Simulation summary

Cl-terminated Si(100)-(2×1) (one Cl per dimer atom), one impact of a neutral 25 eV Xe atom, polar angle 0°, aim 0.1 Å from highest Si, trajectory clearing Cl at 1.9 Å above the top by 0.75 Å and Si at the top by 0.10 Å, T_slab = 0 K, at F_max on the projectile
functional: r²SCAN+rVV10 on r²SCAN geometries
remark: not checked against measurements; one trajectory, not a mean
potential energy (relative to the slab at rest and the projectile far away): 6.25 eV

β-Si3N4(0001) (NH2: 6.0 nm⁻², NH: 6.0 nm⁻²), band of the Si-N stretch of NH2 bonded to Hf and Si (2 modes per cell) at the reacting site after the step N-HfCl(NH2)2* + NH3 → N-Hf(NH2)3* + HCl (earlier: HfCl4 binds at N-H and loses Cl as HCl, then NH3 replaces the grafted group's Cl with NH2, releasing HCl (twice)), supercell cross-section 1.5 nm²
functional: rev-vdW-DF2
remark: such values missed their lab check in r2SCAN+rVV10; the product may have lower forms; less sure, as it couples to atoms that were held
harmonic wavenumber (intensity-weighted mean): 768 cm-1

wurtzite Al0.67Sc0.33N(0001) thin-film capacitor with its top and bottom Mo(110) electrodes shorted together, 8 cation planes thick, ordered alloy with zigzag chains of the rarer cation, bcc Mo strained to fit the film, abrupt single-domain model, with 1/3 N removed for each outermost cation at its top interface, polarized away from the top interface
functional: r²SCAN+rVV10
remark: not checked against measurements
shift of the top interface's electron barrier from the stoichiometric interface's: -0.22 eV

gas-phase TS for protolytic formation of MoO2(OH)2 from MoO2(OH)Cl and H2O with release of HCl, singlet-state reaction
functional: ωB97X-D3(BJ)
Mo-Cl distance (breaking bond): 2.83 Å
Mo-Cl Mayer bond order (breaking bond): 0.41
H-O distance (breaking bond): 1.26 Å
H-O Mayer bond order (breaking bond): 0.35
Mo-O distance (forming bond): 2.01 Å
Mo-O Mayer bond order (forming bond): 0.62

amorphous In-Ga-Zn oxide (In:Ga:Zn = 1:3:2), In atom (with a share of the trapped electrons; neighbours O at 2.09, 2.13 and 2.19 Å; nearest metal Zn at 2.59 Å; 1.83 Å from the defect) at an O vacancy (charge 0; the missing O was bonded to 2 In, 1 Ga and 1 Zn; nearest metals In at 1.8 Å, Zn at 1.9 Å, In at 2.3 Å, Zn at 3.2 Å and Ga at 3.2 Å)
functional: LAK ΔSCF on r²SCAN geometries
remark: not checked against measurements; a learned potential made the glass; includes a lasting rearrangement of the glass
core-level In 3d binding-energy shift (relative to its element's mean in the defect-free film): -0.62 eV

alpha-alumina in #167, bismuth at the aluminum position, charge +1, spin 1/2, about C3 symmetry, nucleus: Al with 6 O at 1.80 to 1.98 Å, 2.96 Å from the atom with the most spin, mean of 3 alike
functional: DD-PBE0 on HSE06 geometries
quadrupole coupling eQVzz/h of ²⁷Al: -3.71 MHz
net spin on the atom (in its Voronoi cell): -0.002 electrons

Ru2Al3 in #139, yttrium diffusion by exchange with a vacancy, Ru-site species + V_Ru pair, chemical-potential range cut off by elemental precipitation or spontaneous vacancies, stability against other compounds not imposed
functional: optB86b-vdW on r²SCAN geometries
remark: the same calculation in r2SCAN missed its lab check; an upper bound; diffusion in real samples may be far faster
activation energy of diffusion with equilibrium vacancies (Ru-rich): 4.71 eV
activation energy of diffusion with equilibrium vacancies (Al-rich): 3.04 eV

the transition state of the gas-phase ligand exchange RhCl3 + SiH3N(CH3)2 → Rh(N(CH3)2)Cl2 + SiH3Cl, triplet path
functional: ωB97X-D3(BJ)
Rh-Cl distance (breaking bond): 2.52 Å
Rh-Cl Mayer bond order (breaking bond): 0.51
Si-N distance (breaking bond): 2.34 Å
Si-N Mayer bond order (breaking bond): 0.29
Rh-N distance (forming bond): 1.93 Å
Rh-N Mayer bond order (forming bond): 0.86

aqueous [Cr(C2H3O2)(OH)(H2O)4]⁺ ion, octahedral, quartet, ligand bound by 1 carboxyl O; ligand, in any protonation state: acetate
functional: ωB97M-V/SMD//B3LYP-D4 with no outer waters
intrinsic atomic orbital charge on Cr: 1.54 e
intrinsic atomic orbital charge on the acetate ligand: -0.57 e
mean intrinsic atomic orbital charge per water ligand: 0.15 e
intrinsic atomic orbital charge on the hydroxide ligand: -0.56 e
intrinsic atomic orbital charge on the most positive H: 0.444 e
spin population on Cr: 2.91

rutile SnO2 in P42/mnm, N on O's site, net spin 2 μB at charge +1 and 1 μB at charge 0
functional: HSE06 + one-dimensional multiphonon theory
remark: one charge is never the lowest (negative U); from an extrapolated curve; other routes probably dominate; such values missed their lab check badly, and real capture can be far faster
direct multiphonon capture cross-section at 300 K (electron capture at charge +1): 9.9e-18 cm²
direct multiphonon capture cross-section at 150 K (electron capture at charge +1): 1.6e-18 cm²
direct multiphonon capture cross-section at 450 K (electron capture at charge +1): 3.4e-17 cm²
direct multiphonon capture coefficient at 300 K (electron capture at charge +1): 2.4e-10 cm³/s
activation energy of the capture cross-section near 300 K (electron capture at charge +1): 0.08 eV

ordered Hf0.5Zr0.5O2 in #7, platinum at the hafnium position, polar orthorhombic phase, Hf and Zr in alternate (001) planes, charge -1, spin 1/2, about C1 symmetry, nucleus: O with 2 Zr at 2.06 to 2.16 Å and 1 Hf at 2.10 Å, 2.63 Å from the atom with the most spin
functional: PBEsol on HSE06 geometries
isotropic ¹⁷O hyperfine coupling a: -24.7 MHz
axial ¹⁷O hyperfine coupling b (A∥ = a + 2b): -7.79 MHz
quadrupole coupling eQVzz/h of ¹⁷O: -1.49 MHz
net spin on the atom (in its Voronoi cell): 0.056 electrons

6-cation-layer (100) free-standing slab of AlN in the body-centred tetragonal (P42/mnm) phase, indices based on a 5.3 × 5.3 × 3.1 Å unit cell, 2×1 supercell, coverage of 3 H2O per 33 Å² on each side
functional: r²SCAN+rVV10
remark: not checked against measurements
mean bond length in cation layer 1 (counted from the surface, mean of both faces): 1.858 Å
mean bond length in cation layer 2 (counted from the surface, mean of both faces): 1.882 Å
mean bond length in cation layer 3 (counted from the surface, mean of both faces): 1.882 Å

Ni_4/RuO2(110) (clean surface), no reaction with the surface
functional: RPBE
remark: the same calculation in r2SCAN+rVV10 missed its lab check; the slab's magnetism may be an artefact
energy of the heaped or upright form less the flat-lying form: 0.29 eV

MFM capacitor at V = 0 (film: Pca21 Hf0.5Zr0.5O2 (001), both electrodes: Nb (110)), MFM stack with abrupt interfaces, single-domain ordered-alloy FE of 8 cation layers, BCC niobium strained to the FE lattice, P counted from nonpolar cubic fluorite
functional: r²SCAN+rVV10
remark: the same calculation in HSE06 missed its lab check
electron barrier (interface that the polarization points toward): 1.01 eV

SiO2-covered Si(001) strained by 1.5% in biaxial compression, Si dangling bond (backed by three O) (charge 0; spin moment 1 μB; 3.3 Å into the amorphous SiO2 from the interface; nearest its centre are Si at 0.0 Å, O at 1.6 Å and O at 1.6 Å) in a stack
functional: PBEsol on HSE06 geometries
remark: atoms' shifts narrowly missed their lab check; one small model of the interface
initial-state Si 2p binding-energy shift caused by the defect (one atom 0.0 Å from the defect's centre): 0.25 eV
initial-state O 1s binding-energy shift caused by the defect (one atom 1.6 Å from the defect's centre, the lower in value of 2 sorts there): 0.08 eV
initial-state O 1s binding-energy shift caused by the defect (mean over 2 atoms 1.6 Å from the defect's centre, the higher in value of 2 sorts there): 0.15 eV
initial-state Si 2p binding-energy shift caused by the defect (mean over 2 atoms 3.0 Å from the defect's centre): 0.03 eV
initial-state Si 2p binding-energy shift caused by the defect (one atom 3.1 Å from the defect's centre): 0.02 eV
initial-state O 1s binding-energy shift caused by the defect (one atom 3.2 Å from the defect's centre): 0.08 eV

reactant adduct in the vapor-phase protolysis step WO(CH3O)2Cl2 + CH3OH → WO(CH3O)3Cl + HCl, singlet state
functional: ωB97X-D3(BJ)
H-Cl distance (bond that the reaction forms): 2.45 Å
H-Cl Mayer bond order (bond that the reaction forms): 0.03

In-Ga-Zn oxide (amorphous, 3:2:1 metal atomic ratio), Ga atom (bonded to 4 O at 1.83 to 1.92 Å), no defects, quench #5
functional: LAK on r²SCAN geometries
remark: such values missed their lab check; a learned potential made the glass
quadrupole coupling C_Q of ⁷¹Ga: 16.5 MHz

defect complex of C_O and H near the interface of amorphous SiO2 on amorphous InGaZnO4, within non-crystalline InGaZnO4, 1.7 Å from interface no. 1
functional: HSE06
remark: one site in one model; one charge is only metastable; the passivant doesn't stay bonded at the defect; a nearby site is lower; a lower state of another sort isn't counted; includes a wider rearrangement of the stack; an unsure charge correction; its depth differs with its charge; this method missed its lab check
transition level above valence band of amorphous InGaZnO4 (+7/+5): 2.72 eV
transition level above valence band of amorphous InGaZnO4 (+7/-1): 2.71 eV

amorphous InZnO_x (In/Zn = 1/3), Zn atom (bonded to 4 O at 1.90 to 1.98 Å), no defects, quench #7
functional: LAK on r²SCAN geometries
remark: such values missed their lab check; a learned potential made the glass
quadrupole coupling C_Q of ⁶⁷Zn: -14.8 MHz

interstitially incorporated Sn in amorphous HfO2, charge state +4, averaged over the lowest-energy site in each cell
functional: r2SCAN
remark: this method missed its lab check; a learned potential made the glass
distance from Sn to its nearest atom: 1.99 Å

α-cristobalite SiO2(101) slab with single (Q3) silanols at a coverage of 4.9 nm⁻², Cl atom (bonded to Sn; accepting an H bond from O; one of 2 alike) of intact adsorbed SnCl2, coverage = 0.61/nm2
functional: r²SCAN ΔSCF on r²SCAN+rVV10 geometries
remark: not checked against measurements
core-level Cl 2p3/2 binding-energy shift (relative to Cl bonded to Sn in gaseous SnCl2): -0.78 eV
initial-state part of the Cl 2p3/2 shift (relative to Cl bonded to Sn in gaseous SnCl2): -0.12 eV
final-state (screening) part of the Cl 2p3/2 shift (relative to Cl bonded to Sn in gaseous SnCl2): -0.66 eV

pristine Mo(110), Hf atom (in C14H20HfO; bonded to O, H and 7 C, and to Mo of the surface) of reacted Hf(MeCp)2Me(OMe) (rearranged), coverage = 0.65/nm2
functional: RPBE ΔSCF on r²SCAN+rVV10 geometries
remark: its lab check passed, but had no case like this; its calibration, in a metal, may not carry over; other products may be lower; less sure for a transition metal in a compound
core-level Hf 4f7/2 binding energy (from the Fermi level, calibrated to one measured line): 15.24 eV

amorphous GaZnO_x (Ga/Zn = 2/1), Ga atom (bonded to 5 O; 2.77 Å from the defect) at interstitial H (charge -1; as a hydroxyl; nearest metals Ga at 2.5 Å, Zn at 2.5 Å, Zn at 2.5 Å, Zn at 2.6 Å and Ga at 2.7 Å)
functional: LAK on r²SCAN geometries
remark: such values missed their lab check; a learned potential made the glass; metals trap two of the electrons; includes a lasting rearrangement of the glass
quadrupole coupling C_Q of ⁷¹Ga: -8.5 MHz

wurtzite ZnO(0001) thin-film capacitor with its top and bottom Mo(110) electrodes shorted together, thickness 8 cation planes, bcc Mo lattice-matched to the film, single-domain
functional: r²SCAN+rVV10
remark: this method missed its lab check; an interface reacted; carriers spilled into the film in r2SCAN+rVV10, so barriers and fields reflect a pinned band edge, not the interface; includes any change in the interface's bonding
change in the electron barrier on polarization switching (pointing away from the electrode minus toward it): -0.11 eV
effective screening length: -0.006 Å